crystal & system & method & remark & ETS(covered) − ETS(clean), both relative to the gas phase [eV] \\
\hline
splitting of adsorbed H2 into 2 adsorbed hydrogen atoms on the molybdenum (110) surface carrying 12.5 NH species per square nanometer & slab area 1.12 × 10⁻¹⁴ cm² per cell & rev-vdW-DF2 & this method missed its lab check on clean surfaces' barriers; it binds differently on the clean surface & 0.27 \\
SiH2Cl2* dissociation to SiH2Cl* + Cl* on the (111) face of Si-terminated CoSi2 carrying 1.8 PF3 per nm² & slab area 1.12 × 10⁻¹⁴ cm² per cell & RPBE//rev-vdW-DF2 & it binds differently on the clean surface & -0.06 \\
the reaction Ru(CH2CHCHCH2)(PhEt)* → Ru(CH2CHCHCH2)* + PhEt* on Ru(0001) precovered with 10.1 H per nm² & 1.59 nm² cell, PhEt: ethylbenzene & r²SCAN+rVV10//rev-vdW-DF2 & the same calculation in rev-vdW-DF2 missed its lab check on clean surfaces' barriers; the search may have missed a lower arrangement of the layer; the clean surface was searched harder than the layer & 0.73 \\
reaction Ir(C2H4)2(Cp)* → Ir(C2H4)2* + (Cp)* on Ir(111) precovered with 7.4 O per nm² & slab area 1.61 × 10⁻¹⁴ cm² per cell & optB88-vdW//rev-vdW-DF2 & the same calculation in rev-vdW-DF2 missed its lab check on clean surfaces' barriers; the barrier may be far too high, as the path may not begin at the reactant's lowest pose; the clean surface's value is doubtful; DFT didn't follow the whole path & 0.46 \\
reaction Rh(MeCp)(chd)* → Rh(MeCp)* + chd* on Rh(111) precovered with 1.3 (MeCp) per nm² & 1.57 nm² cell, chd: 1,3-cyclohexadiene & r²SCAN+rVV10//rev-vdW-DF2 & the same calculation in rev-vdW-DF2 missed its lab check on clean surfaces' barriers; the barrier may be too high, as the path starts above the reactants' lowest state; the energy of spin polarization is rev-vdW-DF2's; the saddle is mainly another motion than the bond's breaking; the slab's lower magnetic state isn't used; the clean surface's value is doubtful & 0.73 \\
SiH4* + Cl* → SiH3* + HCl* at the Si-terminated (111) facet of NiSi2 with 9.5 Cl per nm² already preadsorbed & slab area 1.15 × 10⁻¹⁴ cm² per cell & optB88-vdW//rev-vdW-DF2 & the same calculation in rev-vdW-DF2 missed its lab check on clean surfaces' barriers; the barrier may be too high, as the path starts above the reactants' lowest state; the surface itself rearranges; the layer rearranges into a higher form than its reference, and a lower one may exist; the clean surface's value is doubtful; it binds differently on the clean surface & 2.67 \\
SiHCl3* dissociation to SiHCl2* + Cl* on the Co/Si termination of CoSi(100), Cp-precovered at 1.9 nm⁻² & slab area 1.56 × 10⁻¹⁴ cm² per cell & r²SCAN+rVV10//rev-vdW-DF2 & the same calculation in rev-vdW-DF2 missed its lab check on clean surfaces' barriers; DFT didn't follow the whole path; the slab's lower magnetic state isn't used; it binds differently on the clean surface; the clean surface's cell may differ in width & 0.80 \\
the reaction Ni(iPr-amd)2* → Ni(CH3CH(CH3)NC(CH2)NCH(CH3)CH3)(iPr-amd)* + H* on Ni/Si-terminated NiSi(111) precovered with 0.6 iPr-amd per nm² & 1.54 nm² cell, iPr-amd: N,N'-diisopropylacetamidinate & optB88-vdW//rev-vdW-DF2 & the same calculation in rev-vdW-DF2 missed its lab check on clean surfaces' barriers; the clean surface was searched harder than the layer; it binds differently on the clean surface & 1.24 \\
cleavage of SiHCl3* into SiHCl2* + Cl* on a δ-Ni2Si(100) slab (cell axes b < a < c) terminated by Ni and pre-covered by 13.4 Si per nm² & slab area 1.05 × 10⁻¹⁴ cm² per cell & r²SCAN+rVV10//rev-vdW-DF2 & the same calculation in rev-vdW-DF2 missed its lab check on clean surfaces' barriers; it binds differently on the clean surface & 1.57 \\